Calculated properties

Q: What does harmonic transition-state theory on r²SCAN+rVV10//rev-vdW-DF2 give for Al(CH3CH(CH2)CH3)F2* → AlF2* + CH3CH(CH2)CH3* over the Al/Ni-terminated NiAl (110) surface (remark: the same calculation in rev-vdW-DF2 missed its lab check on barriers)?
A: The log10 of the forward rate coefficient in s⁻¹ at 200 °C is 3.4, the log10 of the forward rate coefficient in s⁻¹ at 300 °C is 5.1, the log10 of the forward rate coefficient in s⁻¹ at 400 °C is 6.3, the log10(k_rev/s⁻¹) at 300 °C, per site at unit coverages is 9.7 and the log10 of the reactive sticking probability at 300 °C is 0.0.

Task: estimate the harmonic transition-state theory on r²SCAN+rVV10//rev-vdW-DF2 result for CH2CCCHCHCH(ads) → CH2CCCHCHC(ads) + H(ads) on the Rh(211) surface (remark: the same calculation in rev-vdW-DF2 missed its lab check on barriers; the slab's lower magnetic state isn't used).
Answer: log10 of the forward rate coefficient in s⁻¹ at 200 °C 9.1, log10 of the forward rate coefficient in s⁻¹ at 300 °C 9.9, log10 of the forward rate coefficient in s⁻¹ at 400 °C 10.4 and log10(k_rev/s⁻¹) at 300 °C, per site at unit coverages 5.5

Q: What does harmonic transition-state theory on optB88-vdW//rev-vdW-DF2 give for hydrogen transfer from adsorbed CH2CHCHC to the Si-terminated (10-11) surface of hexagonal MoSi2 to form adsorbed CHCHCHC (remark: the same calculation in rev-vdW-DF2 missed its lab check on barriers; the barrier may be too low, as DFT didn't follow the whole path)?
A: The log10 of the forward rate coefficient in s⁻¹ at 200 °C is 4.6, the log10 of the forward rate coefficient in s⁻¹ at 300 °C is 6.1, the log10 of the forward rate coefficient in s⁻¹ at 400 °C is 7.1 and the log10(k_rev/s⁻¹) at 300 °C, per site at unit coverages is 4.4.

Task: estimate the harmonic transition-state theory on optB88-vdW//rev-vdW-DF2 result for the reaction SiHN(C(CH3)(NCH(CH3)2))(CH(CH3)2)* → SiN(C(CH3)(NCH(CH3)2))(CH(CH3)2)* + H* on Si-terminated CoSi2(111) (remark: the same calculation in rev-vdW-DF2 missed its lab check on barriers).
Answer: log10 of the forward rate coefficient in s⁻¹ at 200 °C 2.7, log10 of the forward rate coefficient in s⁻¹ at 300 °C 4.5, log10 of the forward rate coefficient in s⁻¹ at 400 °C 5.8 and log10(k_rev/s⁻¹) at 300 °C, per site at unit coverages 1.3

Q: What does harmonic transition-state theory on RPBE//rev-vdW-DF2 give for CH2CH2OH(ads) → CHCH2OH(ads) + H(ads) on the Ru(0001) surface?
A: The log10 of the forward rate coefficient in s⁻¹ at 200 °C is 10.1, the log10 of the forward rate coefficient in s⁻¹ at 300 °C is 10.6, the log10 of the forward rate coefficient in s⁻¹ at 400 °C is 11.0 and the log10(k_rev/s⁻¹) at 300 °C, per site at unit coverages is 7.6.

Q: What does harmonic transition-state theory on RPBE//rev-vdW-DF2 give for Mo(HF)(NH)F_ads → Mo(NH)F_ads + HF_ads on Mo2N(001) (β phase, Mo/N surface termination)?
A: The log10 of the forward rate coefficient in s⁻¹ at 200 °C is 12.3, the log10 of the forward rate coefficient in s⁻¹ at 300 °C is 12.5, the log10 of the forward rate coefficient in s⁻¹ at 400 °C is 12.6 and the log10(k_rev/s⁻¹) at 300 °C, per site at unit coverages is 12.3.

Q: What does harmonic transition-state theory on RPBE//rev-vdW-DF2 give for CH3CH(CH2)CH3(ads) → CH3C(CH2)CH3(ads) + H(ads) on Al-terminated Al3Ta(110)?
A: The log10 of the forward rate coefficient in s⁻¹ at 200 °C is 3.5, the log10 of the forward rate coefficient in s⁻¹ at 300 °C is 5.2, the log10 of the forward rate coefficient in s⁻¹ at 400 °C is 6.4 and the log10(k_rev/s⁻¹) at 300 °C, per site at unit coverages is 10.3.

Task: estimate the harmonic transition-state theory on optB88-vdW//rev-vdW-DF2 result for the reaction Al(CH3)2Cl* + CuCl* → Al(CH3)2Cl2* + Cu* on Al-terminated θ-CuAl2(001) (remark: the same calculation in rev-vdW-DF2 missed its lab check on barriers; further bonds break past the saddle).
Answer: lg(k_f/s⁻¹) at 200 °C, site-normalised, unit coverages 5.9, lg(k_f/s⁻¹) at 300 °C, site-normalised, unit coverages 7.0 and lg(k_f/s⁻¹) at 400 °C, site-normalised, unit coverages 7.7

Q: What does harmonic transition-state theory on RPBE//rev-vdW-DF2 give for the reaction Ta((CH3)3CN)(N(CH3)2)2N* → Ta((CH3)3CN)(N(CH3)2)N* + N(CH3)2* on N-terminated ε-TaN(10-11)?
A: The log10 of the forward rate coefficient in s⁻¹ at 200 °C is 2.1, the log10 of the forward rate coefficient in s⁻¹ at 300 °C is 3.6, the log10 of the forward rate coefficient in s⁻¹ at 400 °C is 4.7 and the log10(k_rev/s⁻¹) at 300 °C, per site at unit coverages is -2.4.

Q: What does harmonic transition-state theory on r²SCAN+rVV10//rev-vdW-DF2 give for the reaction Ir(acac)(CO)2* → Ir(acac)(CO)* + CO* on Ir(111) precovered with 7.4 Si per nm² (1.61 nm² cell, acac: acetylacetonate) (remark: the same calculation in rev-vdW-DF2 missed its lab check on clean surfaces' barriers; only an estimate, as no saddle converged; may be too fast, as any rise to the separated fragments isn't counted)?
A: The log10 of the forward rate coefficient in s⁻¹ at 200 °C is 6.7, the log10 of the forward rate coefficient in s⁻¹ at 300 °C is 7.9, the log10 of the forward rate coefficient in s⁻¹ at 400 °C is 8.8 and the log10 of the reactive sticking probability at 300 °C is 0.0.

Q: What does harmonic transition-state theory on RPBE//rev-vdW-DF2 give for CH3CH2C(O)CHCHCHCH(ads) → CH3CH2C(O)CHCHCCH(ads) + H(ads) on the Mo(110) surface?
A: The log10 of the forward rate coefficient in s⁻¹ at 200 °C is 9.9, the log10 of the forward rate coefficient in s⁻¹ at 300 °C is 10.5, the log10 of the forward rate coefficient in s⁻¹ at 400 °C is 10.9 and the log10(k_rev/s⁻¹) at 300 °C, per site at unit coverages is 3.5.

Q: What does harmonic transition-state theory on rev-vdW-DF2 give for SiClI* -> SiCl* + I* on PtSi(011) with Si termination, in the b < a < c setting (remark: this method missed its lab check on barriers)?
A: The log10 of the forward rate coefficient in s⁻¹ at 200 °C is 11.9, the log10 of the forward rate coefficient in s⁻¹ at 300 °C is 12.0, the log10 of the forward rate coefficient in s⁻¹ at 400 °C is 12.1 and the log10(k_rev/s⁻¹) at 300 °C, per site at unit coverages is 7.6.

Q: What does harmonic transition-state theory on r²SCAN+rVV10//rev-vdW-DF2 give for SiH3Cl(ads) → SiH3(ads) + Cl(ads) on TiSi2(111) (C54 phase, Si termination, Si precoverage 8.8 nm⁻²) (1.36 nm² cell) (remark: the same calculation in rev-vdW-DF2 missed its lab check on clean surfaces' barriers)?
A: The log10 of the forward rate coefficient in s⁻¹ at 200 °C is 4.8, the log10 of the forward rate coefficient in s⁻¹ at 300 °C is 5.9, the log10 of the forward rate coefficient in s⁻¹ at 400 °C is 6.8, the log10(k_rev/s⁻¹) at 300 °C, per site at unit coverages is 1.0 and the log10 of the reactive sticking probability at 300 °C is -6.5.

Task: estimate the harmonic transition-state theory on r²SCAN+rVV10//rev-vdW-DF2 result for the surface reaction Al(CH3CH(CH3)O)I2(ads) → AlI2(ads) + CH3CH(CH3)O(ads) on Al-terminated γ-TiAl(110) (remark: the same calculation in rev-vdW-DF2 missed its lab check on barriers; the slab's lower magnetic state isn't used).
Answer: log10 of the forward rate coefficient in s⁻¹ at 200 °C 3.6, log10 of the forward rate coefficient in s⁻¹ at 300 °C 5.2, log10 of the forward rate coefficient in s⁻¹ at 400 °C 6.4, log10(k_rev/s⁻¹) at 300 °C, per site at unit coverages 8.1 and log10 of the reactive sticking probability at 300 °C 0.0

Q: What does harmonic transition-state theory on rev-vdW-DF2 give for the surface reaction between WOF4* and AlH3* giving AlH3F* and WOF3* on tungsten (110) (remark: this method missed its lab check on barriers)?
A: The lg(k_f/s⁻¹) at 200 °C, site-normalised, unit coverages is 7.9, the lg(k_f/s⁻¹) at 300 °C, site-normalised, unit coverages is 8.6, the lg(k_f/s⁻¹) at 400 °C, site-normalised, unit coverages is 9.1 and the log10(k_rev/s⁻¹) at 300 °C, per site at unit coverages is -6.1.

Q: What does harmonic transition-state theory on r²SCAN+rVV10//rev-vdW-DF2 give for the surface reaction H2O(ads) + O(ads) → 2 OH(ads) on Al/Sc-terminated Al3Sc(111) (remark: the same calculation in rev-vdW-DF2 missed its lab check on barriers)?
A: The lg(k_f/s⁻¹) at 200 °C, site-normalised, unit coverages is 7.7, the lg(k_f/s⁻¹) at 300 °C, site-normalised, unit coverages is 8.5, the lg(k_f/s⁻¹) at 400 °C, site-normalised, unit coverages is 9.0 and the log10(k_rev/s⁻¹) at 300 °C, per site at unit coverages is 8.6.

Task: estimate the harmonic transition-state theory on rev-vdW-DF2 result for HN(CH3)2(ads) → CH3NHCH2(ads) + H(ads) on the Cu(111) surface (remark: this method missed its lab check on barriers).
Answer: log10 of the forward rate coefficient in s⁻¹ at 200 °C 1.5, log10 of the forward rate coefficient in s⁻¹ at 300 °C 3.6, log10 of the forward rate coefficient in s⁻¹ at 400 °C 5.1, log10(k_rev/s⁻¹) at 300 °C, per site at unit coverages 10.2 and log10 of the reactive sticking probability at 300 °C -6.2

Task: estimate the harmonic transition-state theory on optB88-vdW//rev-vdW-DF2 result for the reaction Al(CH3CH(CH2)CH3)(CH2CHCH2)* → Al(CH3CH(CH2)CH3)* + CH2CHCH2* on Al/Rh-terminated RhAl(110) (remark: the same calculation in rev-vdW-DF2 missed its lab check on barriers).
Answer: log10 of the forward rate coefficient in s⁻¹ at 200 °C 9.2, log10 of the forward rate coefficient in s⁻¹ at 300 °C 9.7, log10 of the forward rate coefficient in s⁻¹ at 400 °C 10.0 and log10(k_rev/s⁻¹) at 300 °C, per site at unit coverages 7.3

Task: estimate the harmonic transition-state theory on optB88-vdW//rev-vdW-DF2 result for the reaction Pt(MeCp)(CH3)2* → Pt(MeCp)(CH3)* + CH3* on Pt(111) (remark: the same calculation in rev-vdW-DF2 missed its lab check on barriers).
Answer: log10 of the forward rate coefficient in s⁻¹ at 200 °C 5.3, log10 of the forward rate coefficient in s⁻¹ at 300 °C 6.6, log10 of the forward rate coefficient in s⁻¹ at 400 °C 7.5 and log10(k_rev/s⁻¹) at 300 °C, per site at unit coverages 3.1

Q: What does harmonic transition-state theory on rev-vdW-DF2 give for CH3CHC(ads) → CH2CHC(ads) + H(ads) on the Ni(111) surface (remark: this method missed its lab check on barriers)?
A: The log10 of the forward rate coefficient in s⁻¹ at 200 °C is 5.6, the log10 of the forward rate coefficient in s⁻¹ at 300 °C is 6.8, the log10 of the forward rate coefficient in s⁻¹ at 400 °C is 7.7 and the log10(k_rev/s⁻¹) at 300 °C, per site at unit coverages is 7.6.

Q: What does harmonic transition-state theory on r²SCAN+rVV10//rev-vdW-DF2 give for the reaction Ir(EtCp)(cod)* + H* → Ir(cod)* + EtCpH* on Si-terminated IrSi(011) (axes b < a < c) (EtCpH: 1-ethylcyclopentadiene, cod: 1,5-cyclooctadiene) (remark: the same calculation in rev-vdW-DF2 missed its lab check on barriers; the path may rise further; the barrier may be far too high, as the path may not begin at the reactant's lowest pose; only an estimate, as no saddle converged)?
A: The lg(k_f/s⁻¹) at 200 °C, site-normalised, unit coverages is -8.9, the lg(k_f/s⁻¹) at 300 °C, site-normalised, unit coverages is -5.2, the lg(k_f/s⁻¹) at 400 °C, site-normalised, unit coverages is -2.6 and the log10(k_rev/s⁻¹) at 300 °C, per site at unit coverages is -27.0.

Q: What does harmonic transition-state theory on RPBE//rev-vdW-DF2 give for the surface reaction SiH3Cl* → SiH3* + Cl* on the Ni-terminated δ-Ni2Si(100) surface (axes b < a < c) (remark: the barrier may be too low, as DFT didn't follow the whole path; it probably has a faster way to split)?
A: The log10 of the forward rate coefficient in s⁻¹ at 200 °C is 5.9, the log10 of the forward rate coefficient in s⁻¹ at 300 °C is 7.1, the log10 of the forward rate coefficient in s⁻¹ at 400 °C is 7.9, the log10(k_rev/s⁻¹) at 300 °C, per site at unit coverages is 3.6 and the log10 of the reactive sticking probability at 300 °C is -0.7.

Q: What does harmonic transition-state theory on optB88-vdW//rev-vdW-DF2 give for the reaction NH2* + O* → NH* + OH* on Ni/Si-terminated NiSi(010) (axes b < a < c) (remark: the same calculation in rev-vdW-DF2 missed its lab check on barriers)?
A: The lg(k_f/s⁻¹) at 200 °C, site-normalised, unit coverages is 3.1, the lg(k_f/s⁻¹) at 300 °C, site-normalised, unit coverages is 4.8, the lg(k_f/s⁻¹) at 400 °C, site-normalised, unit coverages is 6.0 and the log10(k_rev/s⁻¹) at 300 °C, per site at unit coverages is 5.9.

Q: What does harmonic transition-state theory on optB88-vdW//rev-vdW-DF2 give for the reaction Mo(N(CH3)2)2* + H* → Mo(N(CH3)2)* + HN(CH3)2* on Si-terminated Mo5Si3(110) (remark: the same calculation in rev-vdW-DF2 missed its lab check on barriers; the saddle is only one stage's, and another may be higher; DFT didn't follow the whole path)?
A: The lg(k_f/s⁻¹) at 200 °C, site-normalised, unit coverages is 2.7, the lg(k_f/s⁻¹) at 300 °C, site-normalised, unit coverages is 4.6, the lg(k_f/s⁻¹) at 400 °C, site-normalised, unit coverages is 6.0 and the log10(k_rev/s⁻¹) at 300 °C, per site at unit coverages is 7.6.